| crystal | symmetry | system | theory | remark | result |
|---|---|---|---|---|---|
| amorphous In-Zn oxide (In:Zn = 1:2) | - | Zn atom (bonded to 4 O; to 5 O without the defect; 2.17 Å from the defect) at an O vacancy (charge 0; the missing O was bonded to 1 In and 3 Zn; nearest metals Zn at 1.6 Å, In at 1.6 Å, Zn at 2.2 Å, Zn at 2.8 Å and In at 3.3 Å) | r2SCAN | such values missed their lab check; a learned potential made the glass; it may ionize in a larger cell | ⁶⁷Zn NQCC (C_Q) -12.3 MHz; EFG asymmetry parameter η 0.69 |
| 4H-SiC | P63mc | Be on Si's site next to vanadium (V, which isn't a vacancy) on Si's site, 4H polytype, charge 0, spin 1/2, on the hexagonal site of Si and the quasi-cubic site of Si, about C1 symmetry | r²SCAN on HSE06 geometries | - | sum of Be atomic spin populations 0.05 electrons; sum of C atomic spin populations 0.90 electrons; sum of Si atomic spin populations 0.04 electrons; sum of V atomic spin populations 0.01 electrons |
| a free-standing (101) film of 5 cation layers cut from tetragonal (P42/nmc) Hf0.5Zr0.5O2 | - | indexed on a 3.6 × 3.6 × 5.2 Å cell, Hf and Zr in alternate planes, with 1 HF taken up on each face per 45 Å² cell | LDA on r²SCAN+rVV10 geometries | not checked against measurements; the bare film is only metastable | energy of adsorption on the initially bare film, per HF (negative when energetically favoured) -2.539 eV |
| amorphous In-Ga-O with In:Ga = 1:1 | - | In atom (bonded to 6 O; 2.64 Å from the defect) at an O vacancy holding two H (charge +2; as one H on metal and a hydroxyl; the missing O was bonded to 2 In and 1 Ga; nearest metals Ga at 1.8 Å, In at 2.3 Å, In at 2.9 Å, In at 3.7 Å and Ga at 3.7 Å) | LAK on r²SCAN geometries | such values missed their lab check, which had only other elements; a learned potential made the glass | ¹¹⁵In NMR quadrupolar coupling parameter C_Q -209 MHz |
| initially bare Cu2O(111), after adsorbing 2.4 HBr per nm² | - | reaction HBr(g) → HBr(surface, split or whole), 1.24 nm² cell | rev-vdW-DF2//r²SCAN+rVV10 | not checked against measurements; a rebuilt layer, which a real surface needn't reach | mean differential reaction energy over the range from zero to this coverage -2.10 eV; average reaction energy from 0.8 per nm² to this coverage -1.96 eV |
| non-crystalline MgAl2O4 | - | reaction Al-O + HF → Al-F + H-O of one molecule with one Al-O bond, for cleavage of one typical 1.73 Å bond between the Al under attack (bound to 4 O) and the departing O (bound to 2 Al and 2 Mg, at 118°, 127° and 130° to that bond) | r²SCAN+rVV10 | this method missed its lab check on reaction energies; a learned potential made the glass; other bonds change too; the search is unsure in glasses with a metal; the molecule falls apart with no barrier; the attacked bond doesn't fully break | net reaction energy E_rxn (reference: molecule in vacuum and empty glass matrix, negative values favorable) -0.59 eV |
| the gas-phase ligand exchange SiH2I2 + Si(CH3)3(N(CH3)2) → SiHI2N(CH3)2 + SiH(CH3)3 | - | - | ωB97X-D3(BJ) | - | entropy of the singlet transition state relative to the separated reactants at 298 K and 1 bar -213.5 J/(mol K); ZPE correction to the singlet barrier height measured from the isolated reactants 10.7 kJ/mol |
| the aqueous equilibrium [BaF(H2O)7]⁺ ⇌ [BaF(OH)(H2O)4] + 2 H2O + H⁺ | - | - | r²SCAN-D4/SMD//B3LYP-D4 with 12 explicit outer waters | the same calculation in ωB97M-V/SMD missed its lab check; the method's mean absolute error on like measurements is 2.6 log units | acid dissociation exponent at 25 °C 15.0 |
| m-hafnium oxide | - | (Ti_Hf–Si_Hf) defect complex, charge -1, spin 1/2, about C1 symmetry, nucleus: Ti with 7 O at 2.01 to 2.33 Å and 1 Si at 2.83 Å, part of the defect and with the most spin | r²SCAN on HSE06 geometries | - | integrated spin magnetization in the atom's Voronoi volume 0.884 electrons |
| alpha-alumina | R-3c, No. 167 | (Zr_Al–Ge_Al) defect complex, charge -1, spin 1/2, about C3 symmetry, nucleus: O with 3 Al at 1.82 to 1.92 Å and 1 Ge at 2.00 Å, 2.0 Å from the atom with the most spin, mean of 3 alike | PBEsol on HSE06 geometries | - | Fermi contact hyperfine coupling a_iso of ¹⁷O -48.1 MHz; electron–nuclear dipolar coupling constant T for ¹⁷O (A∥ = A_iso + 2T) -9.51 MHz; CQ(¹⁷O) -1.75 MHz; integrated spin magnetization in the atom's Voronoi volume 0.064 electrons |
| amorphous InGaZnO4 with 6.9 OH per nm² | - | band of the O-H stretch of hydrogen-bonded OH bonded to Sn (one mode per cell) at the reacting site after the step O-SnMe3* + H2O → O-SnMe2(OH)* + CH4 (earlier: SnMe4 binds at O-H and loses Me as CH4), 1.2 nm² cell | r²SCAN+rVV10 | such values missed their lab check in r2SCAN+rVV10; one small patch, and a learned potential made the glass; the product may have lower forms | harm. freq. 3417 1/cm; harmonic frequency of the deuterated isotopologue (D replacing H) 2490 1/cm |
| copper dialuminide | I4/mcm, No. 140 | vacancy-mediated migration of La, substitutional on the Al site, paired with V_Al | RPBE on r²SCAN geometries | not checked against measurements; an upper bound; activation energies built on it missed their lab check | activation energy for migration within the (110) plane 2.00 eV; upper bound on the 3D migration barrier 2.16 eV; energy of the highest solute–vacancy exchange transition state above the lowest-energy solute–vacancy pair 1.67 eV |
| the reaction ZrBr4* + H* → ZrBr3* + HBr* on Si-terminated ZrSi2(021) (axes c < a < b) | - | - | harmonic transition-state theory on optB88-vdW//rev-vdW-DF2 | the same calculation in rev-vdW-DF2 missed its lab check on barriers; the path's real top is probably higher; only an estimate, as no saddle converged | log10 of the forward reaction rate per site in s⁻¹ at unit coverages and 200 °C -8.3; log10 of the forward reaction rate per site in s⁻¹ at unit coverages and 300 °C -4.5; log10 of the forward reaction rate per site in s⁻¹ at unit coverages and 400 °C -1.7; lg(k_rev/s⁻¹) at 300 °C, site-normalised, unit coverages 5.4 |
| amorphous In-Zn-O with In:Zn = 1:3 | - | Zn atom (bonded to 4 O; 3.31 Å from the defect) at an O vacancy (charge +2; the missing O was bonded to 1 In and 4 Zn; nearest metals Zn at 2.0 Å, Zn at 2.1 Å, Zn at 2.3 Å, In at 2.4 Å and Zn at 3.0 Å) | HSE06 on r²SCAN geometries | such values missed their lab check; a learned potential made the glass; includes a lasting rearrangement of the glass | ⁶⁷Zn NQCC (C_Q) 14.1 MHz |
| cleavage of the V–O bond by HF in water for the VO(OH)2-OVO(OH)2 cluster model of V2O5 | - | 3 added explicit waters, c(etchant) = 1 mol/L, via initial addition of the new group to the metal | r²SCAN-D4/SMD//B3LYP-D4 | this method missed its lab check; includes the metal's uptake of water; the metal may hold too few waters; forms with a further bridge, which can be much lower, were left out | free energy of the pre-reaction complex with respect to the isolated reactants at 25 °C 29.0 kJ/mol; ΔG of the first intermediate (bond unbroken, new non-aqua ligand on the metal) vs. separated reactants at 25 °C -9.5 kJ/mol; free energy of the hydrogen-transfer transition state TS2 with respect to the isolated reactants at 25 °C 30.5 kJ/mol; second-intermediate free energy referenced to the free reactants (bond not yet broken, entering group other than water bonded to the metal, 25 °C) 29.8 kJ/mol; G_rel of the 3rd TS (V-O bond-breaking step, T = 25 °C, zero at isolated reactants) 43.2 kJ/mol |
| amorphous In-Ga-Zn oxide (In:Ga:Zn = 5:1:3) | - | In atom (with a share of the trapped electrons; neighbours O at 2.16, 2.33, 2.41 and 2.51 Å; nearest metal In at 2.86 Å; 2.0 Å from the defect) at an O vacancy holding one H (charge -1; as H on metal; the missing O was bonded to 3 In and 1 Zn; nearest metals In at 2.0 Å, In at 2.0 Å, Zn at 2.3 Å, In at 2.5 Å and In at 3.7 Å) | HSE06 ΔSCF on r²SCAN geometries | not checked against measurements; a learned potential made the glass; it may ionize in a larger cell; metals trap two of the electrons, and in HSE06 such forms are almost never as stable as charge +1; without the cell's charged background, about 0.2 eV higher per unit of positive charge | In 3d core-level binding energy shift relative to the In average in the defect-free film -0.42 eV |